## orthorhombic SrRuO3 (001) surface
r2SCAN results
surface energy: 1.35 J m⁻²

## Mg3AuGa3 (110) surface (C2/m, no. 12)
r2SCAN results
surface energy: 0.76 J m⁻²

## Y3AlN (Pm-3m), (211) surface
r2SCAN+rVV10 results
surface energy: 1.66 J m⁻²

## Y3InO6 (10-1) surface (P1, no. 1)
r2SCAN results
remark: may be polar
surface energy: 1.49 J m⁻²

## Pd7Au5 (C2/m), (001) surface
r2SCAN results
surface energy: 1.20 J m⁻²

## Ca2MgO3 (10-12) surface (P-3m1, no. 164)
r2SCAN results
surface energy: 0.76 J m⁻²

## Zr2V3Ru (10-11) surface (P63/mmc, no. 194)
r2SCAN results
surface energy: 2.51 J m⁻²

## CaNi6Zn6 (101) surface (Immm, no. 71), spin-paired calculation
r2SCAN results
surface energy: 1.49 J m⁻²

## K3Mn2O8 (R-3m), (01-18) surface
r2SCAN results
surface energy: 0.26 J m⁻²

## Ca3WO6 (11-3) surface (P21/c, no. 14)
r2SCAN results
surface energy: 1.18 J m⁻²

## Cu2MgGeSe4 (211) surface (I-4, no. 82)
r2SCAN results
surface energy: 0.48 J m⁻²

## Li3BN2 (10-4) surface (P21/c, no. 14)
r2SCAN results
surface energy: 0.78 J m⁻²